Calculated properties

According to r²SCAN on r²SCAN+rVV10 geometries, a C atom (bonded to O and 3 C) of intact adsorbed tBuOH on O(2×2)/Ru(0001) surface with hcp-site O at 1/4 ML coverage (coverage 0.99 per nm²) has a Bader charge of C (ground state) of 0.45 e.
At the r²SCAN on r²SCAN+rVV10 geometries level, a C atom (in C6H16HfN2; bonded to 2 H, N and C; one of 2 alike) of the adsorbed product of the step O-H* + O-Hf(NEtMe)3* → (O)2Hf(NEtMe)2* + HNEtMe (earlier: Hf(NEtMe)4 binds at O-H and loses NEtMe as HNEtMe) on hydroxylated α-cristobalite SiO2(101) (single silanols, 4.9 OH/nm²) (coverage 0.61 per nm²) (remark: the product may have lower forms) shows a Bader charge of C (ground state) of 0.41 e, a Bader charge of C (with the core hole, counting its charge) of -0.75 e, an adsorbate's gain of Bader electrons with the core hole (which overstates the charge transfer) of 0.11 and a range of the initial-state C 1s shifts over the like atoms (highest less lowest) of 0.16 eV.
At the r²SCAN on r²SCAN+rVV10 geometries level, a C atom (bonded to H and 2 O) of intact adsorbed HCOOH on amorphous Al2O3 with a surface OH density of 7.2 nm⁻² (coverage 0.90 per nm²) (remark: one small patch, and a learned potential made the glass; the surface is metastable, as it has a lower form; at best metastable, as a reacted form is lower; less sure, as electrons probably drifted into a level that the hole pulls down) shows a Bader charge of C (with the core hole, counting its charge) of 0.53 e and an adsorbate's gain of Bader electrons with the core hole (which overstates the charge transfer) of 0.42.
At the r²SCAN on r²SCAN+rVV10 geometries level, a C atom (bonded to 2 H and 2 C; one of 2 alike) of intact adsorbed (benzene)(1,3-cyclohexadiene)ruthenium on Mo(110), with half a layer of O in threefold hollows (2×1) (coverage 0.89 per nm²) (remark: partly dissociated, with a bond stretched by over 18%; at best metastable, as a reacted form is lower; the hole is probably overscreened in this small cell; a charge-transfer final state, so the main line may lie higher) shows a Bader charge of C (with the core hole, counting its charge) of -1.04 e and an adsorbate's gain of Bader electrons with the core hole (which overstates the charge transfer) of 0.69.
At the r²SCAN on r²SCAN+rVV10 geometries level, a C atom (in CHO2; bonded to H and 2 O) of reacted HCOOH (split into CHO2 (on Hf) and H (on O)) on amorphous HfO2 with a surface OH density of 6.7 nm⁻² (coverage 0.84 per nm²) (remark: one small patch, and a learned potential made the glass; other products may be lower) shows a Bader charge of C (ground state) of 1.68 e.
At the r²SCAN on r²SCAN+rVV10 geometries level, a C atom (in C6H15O3Si; bonded to 3 H and C; one of 3 alike) of the adsorbed product of the step Si-H* + Si(OEt)4 → Si-Si(OEt)3* + EtOH on Si(100)-(2×1), with one H on each dimer atom (coverage 0.85 per nm²) (remark: the product may have lower forms) shows a Bader charge of C (ground state) of 0.01 e, a Bader charge of C (with the core hole, counting its charge) of -1.09 e, an adsorbate's gain of Bader electrons with the core hole (which overstates the charge transfer) of 0.34 and a range of the initial-state C 1s shifts over the like atoms (highest less lowest) of 0.10 eV.